Simulation summary

CCSD(T)//ωB97X-D3(BJ) gives the exchange reaction HfCl4(g) + AlI3(g) → HfCl3I(g) + AlClI2(g) (remark: not checked against measurements) a molar reaction enthalpy Δ_rH at T = 298 K of 4.4 kJ mol⁻¹.

r2SCAN-D4//ωB97X-D3(BJ) predicts that the gas-phase dissociative electron attachment e⁻ + GaCl3(PMe3) → GaCl2(PMe3)⁻ + Cl (remark: not checked against measurements) has a thermochemical reaction threshold ΔE(0 K) of 2.42 eV.

r2SCAN-D4//ωB97X-D3(BJ) gives the gas-phase ion-pair formation e⁻ + WO(OMe) → WO⁻ + OCH3⁺ (rearranged) + e⁻ (remark: not checked against measurements) a thermochemical reaction threshold ΔE(0 K) of 10.99 eV.

LDA on r2SCAN+rVV10 geometries predicts that a shorted MIM capacitor with a wurtzite Al0.67Sc0.33N(0001) dielectric and Mo(110) electrodes (8 cation planes thick, ordered alloy with zigzag chains of the rarer cation, bcc Mo strained to fit the film, abrupt single-domain model, with 1 N added for each outermost cation at its top interface, at the bottom electrode) (remark: the same calculation in r2SCAN+rVV10 missed its lab check; an electrode reconstructed; includes any change in the interface's bonding) has a change in electron Schottky barrier height on polarization reversal (P away from minus toward the electrode) of -0.15 eV.

PBEsol predicts that Ruddlesden-Popper Sr2TiO4 with 2 La for Sr and 2 Sc for Ti in 4 formula units (lowest arrangement found, stress-free, space group Pc) (remark: not checked against measurements) has a lowest Γ-point optical phonon frequency (28-atom cell, no LO-TO splitting) of 74 1/cm and a maximum optical phonon frequency at Γ (28-atom cell, LO–TO splitting neglected) of 770 1/cm.

ωB97X-D3(BJ) predicts that the transition state for the gas-phase protolysis reaction WOF4 + HCl → WOClF3 + HF (singlet PES) has a breaking tungsten–fluorine bond distance of 2.11 Å, a bond order (Mayer) of the W–F bond undergoing cleavage of 0.48, a breaking hydrogen–chlorine bond distance of 1.63 Å, a bond order (Mayer) of the H–Cl bond undergoing cleavage of 0.42, an interatomic distance R(W-Cl) of the incipient bond of 2.59 Å and a MBO(W···Cl) for the bond being formed of 0.55.

r2SCAN-D4//ωB97X-D3(BJ) gives the gas-phase ion-pair formation e⁻ + Ti(CF3)(OMe)3 → Ti(OMe)3⁺ + CF3⁻ + e⁻ (remark: not checked against measurements) a thermochemical reaction threshold ΔE(0 K) of 7.56 eV.

r2SCAN+rVV10 predicts that a surface O atom (bonded to Si, and to Hf of the adsorbate; 0.4 Å below the adsorbate-free surface's top heavy atom) beside the adsorbed product of the step O-Hf(C5H5)(NMe2)2* + H2O → O-Hf(NMe2)2(OH)* + CpH (earlier: HfCp(NMe2)3 binds at O-H and loses NMe2 as HNMe2) on α-cristobalite SiO2(101) with 4.9 single silanols per nm² (coverage 0.61 per nm²) (remark: the product may have lower forms) has a r(O-Si) of 1.61 Å and a bond length between surface O and adsorbate Hf of 1.95 Å.

CCSD(T)//ωB97X-D3(BJ) gives gaseous BF(NH2) (name: amidofluoroboron) (remark: not checked against measurements) a VIE of 8.83 eV, an adiabatic ionization energy of 7.20 eV, a vertical electron affinity (VEA) of 0.29 eV, an adiabatic electron affinity (AEA) of 0.47 eV and an anion VDE of 0.75 eV.

r2SCAN predicts that an O atom (bonded to 1 Ga and 2 Zn; 2.77 Å from the defect) at interstitial H (charge -1; as H on metal; nearest metals Zn at 1.6 Å, Zn at 1.7 Å, Zn at 2.9 Å, Ga at 3.0 Å and Zn at 3.2 Å) in amorphous Ga-Zn-O with Ga:Zn = 1:2 (remark: not checked against measurements; a learned potential made the glass; usually not the lowest form at this charge; without the cell's charged background, about 0.2 eV higher per unit of positive charge; with the core hole its sign may differ) has an initial-state O 1s binding energy relative to the average for oxygen in the defect-free film of -0.41 eV and a change in the atom's initial-state O 1s binding energy on introducing the defect of -0.23 eV.

LAK on r2SCAN geometries gives a Zn atom (bonded to 4 O; 1.67 Å from the defect) at an O vacancy (charge 0; the missing O was bonded to 1 In, 1 Ga and 2 Zn; nearest metals Zn at 1.7 Å, Zn at 1.7 Å, Ga at 1.7 Å, In at 2.4 Å and In at 3.4 Å) in a-InGaZnO4 (cooling rate 270 K/ps) (remark: such values missed their lab check; a learned potential made the glass; includes a lasting rearrangement of the glass) a ⁶⁷Zn quadrupole coupling constant (C_Q) of -21.2 MHz.

r2SCAN+rVV10 gives the reaction Hf(NEtMe)4 → C12H31HfN4* + H* (by C-H scission; Hf(NEtMe)4 = tetrakis(ethylmethylamido)hafnium) at a full inhibitor layer of pyridine (bound by pyridine → pyridine*; 2.5 per nm²) on pristine Ru(0001) (surface cell area 1.57 nm²) (remark: the inhibitors move aside, over an unknown barrier) a Bader charge on the reacting Ru atom in the transition state of 0.00 e, a Bader charge on the reacting C atom in the transition state of 0.60 e and a Bader charge on the reacting H atom in the transition state of -0.17 e.